Formula	System	Theory	Remark	Result
hydroxylated α-Al₂O₃(0001) (15.3 bridging OH nm⁻²)	reaction O-H* + Si3H8 → O-SiH2(SiH3)* + SiH4 (first ligand exchange), computational cell spanning 1.37 nm^2	transition-state theory on r2SCAN+rVV10	this method missed its lab check on barriers	common logarithm of the rate coefficient in s⁻¹ for reaction from the adsorbed state at T = 300 °C -0.9; common logarithm of the rate coefficient in s⁻¹ for reaction from the adsorbed state at T = 400 °C 1.0
P interstitial in a-TiSi	relaxed from the largest voids, site-averaged	DFT (r2SCAN)	a learned potential made the glass	net atomic charge of P at its resting site from Bader analysis -1.67 e; Bader volume of P at rest 19.1 Å3; P magmom, relaxed site 0 μ_B; shortest interatomic distance from P after relaxation 2.29 angstrom
Au interstitial in a-InGaZnO₄	ε_F = E_g/2, referenced to the VBM	HSE06 on r2SCAN geometries	not checked against measurements; a learned potential made the glass	energetically favored charge state 1 e
Al(CH3CH(CH2)CH3)I adsorbed on Al/Cu-terminated θ-CuAl2(101)	-	rev-vdW-DF2	this method missed its lab check	formation energy referenced to solid Al and gas-phase CH₄, HI and H₂ 0.35 eV